Calculated properties

[r2SCAN+rVV10] GdSiTe3 (R-3): electrons per atom (filled shells, Gd 5d) = 1.8, electrons per atom (filled shells, Gd 4f) = 7.1, band centre from the valence band top (filled shells, Gd 4f) = -5.02 eV, electrons per atom (filled shells, Si 3p) = 2.5, electrons per atom (filled shells, Te 5s) = 1.8, band centre from the valence band top (filled shells, Te 5s) = -10.28 eV
[DFT-r2SCAN] Mg2Pd3In (No. 164): bulk modulus = 116 GPa
[DFT-r2SCAN] ordered Hf1.5Zr0.5Ru (No. 123): states at Fermi level with spin-orbit coupling = 0.60 per eV per atom, cohesive energy with spin-orbit coupling = 6.53 eV/atom
[DFT-r2SCAN] NbSb (No. 63): mean Bader basin volume (Nb) = 16.7 Å³, mean Bader basin volume (Sb) = 24.5 Å³
[DFT-r2SCAN] Ba2CuIn3 (No. 8): nearest neighbours (Cu–In) = 2.79 Å, nearest neighbours (Ba–In) = 3.44 Å, nearest neighbours (Ba–Cu) = 3.47 Å
[r2SCAN shifted to the HSE06 gap] SrNb6O16 (No. 38): refractive index at long wavelengths = 2.29, electronic permittivity = 5.22, refractive index at 589 nm = 2.38, birefringence at long wavelengths = 0.277, birefringence at 589 nm = 0.338, Abbe number = 18
[r2SCAN+U] BaGaUO5 (No. 15): calculated least direct gap = 2.59 eV, calculated band gap with spin-orbit coupling = 2.24 eV
[r2SCAN+rVV10] K3La2ScSe6 (No. 12): electron density of states mass = 1.4 m_e, effective density of conduction states at 300 K = 4e+19 per cm³, distance to the next conduction band = 0.21 eV, hole mass = 1.0 m_e, hole density of states mass = 1.7 m_e, effective density of valence states at 300 K = 5.5e+19 per cm³
[DFT-HSE06] Pt2PdSn (No. 123): calculated band gap = 0.0 eV
[r2SCAN+rVV10] VSb2Se4 (C2/m): net moment = 0.4 μB per atom
[DFT-r2SCAN] CdPuF6 (No. 225): volume = 21 Å³ per atom
[DFT-HSE06] BaSr2MnCl8 (P2/m): calculated least direct gap = 5.38 eV
[r2SCAN+U] Ba3Sr5MnTi7O24 (No. 8): bulk modulus = 145 GPa
[DFT-HSE06] La3Si2O (C2/c): calculated band gap = 0.0 eV
[r2SCAN+U] LiMo3O8 (C2/m): net moment = 0.0 μB per atom
[DFT-r2SCAN] Eu3TaO6 (No. 148): sizes of spin moments (with spin-orbit coupling, Eu) = 6.40 μB, net spin moment (with spin-orbit coupling) = 19.92 μB per formula unit